Formula, Space group, System, Theory, Result
LiAgAl2S4, "I-4, no. 82", -, DFT (r2SCAN), hole mass (harmonic mean over directions) 1.594 m_e
VTe4, "C2/c, no. 15", -, r2SCAN+D3(BJ), magnetic moment 0.2 μB/atom
LaRuNiP2, "I-4m2, no. 119", -, DFT (PBEsol), volume 16 Å³/atom
SrInGaSe4, "I222, no. 23", -, DFT (LDA), hole mass (harmonic mean over directions) 0.729 m_e
GeSi3, "R3m, no. 160", "ε_biax = +1.6% in the (0001) plane, all other strains zero", vdW-DF3-opt1, calculated band gap 0.5 eV
B2CTe, "I-42d, no. 122", under 5 GPa, DFT (PBEsol), volume 11 Å³/atom
ZrAuCu2, "Pmm2, no. 25", same cell size and shape as ZrAuAg2, DFT (r2SCAN), "density of states within about 0.2 eV of the Fermi level 0.580 states/eV per atom; mean Fermi velocity 4.787 10⁵ m/s; Drude plasma energy (mean over directions) 4.805 eV; resistivity times mean free path, ρλ (mean over directions) 11.79 10⁻¹⁶ Ω m²"
Rh3P3I5Br, "P31m, no. 157", -, PET-MAD-S 1.6+D3(BJ) (machine-learned potential), volume 25 Å³/atom